La$_3$Tl$_5$ [Cmcm, #63] was studied in r²SCAN, where its volumetric mass density equals 9.90 g/cm3, its energy above the convex hull of competing phases equals -42 meV atom⁻¹, its cohesive energy (E$_{coh}$) equals 3.32 eV per atom and its density of states at the Fermi energy equals 0.60 per eV per atom.
Within r²SCAN, Nb$_2$SnB [P6$_3$/mmc, #194] is found to have a volumetric mass density of 7.98 g/cm3, an energy above the convex hull of competing phases of 29 meV atom⁻¹, a cohesive energy (E$_{coh}$) of 6.06 eV per atom and a density of states at the Fermi energy of 0.51 per eV per atom.
cesium cadmium orthophosphate [I$\bar{4}$, #82] was studied in r2SCAN+rVV10, where its volumetric mass density equals 4.03 g/cm3, its energy above the convex hull of competing phases equals 75 meV atom⁻¹ and its cohesive energy (E$_{coh}$) equals 4.60 eV per atom.
Within r2SCAN+U, NaNi$_2$MnO$_6$ [C222$_1$, #20] is found to have a volumetric mass density of 4.13 g/cm3 and an energy above the convex hull of competing phases of 36 meV atom⁻¹.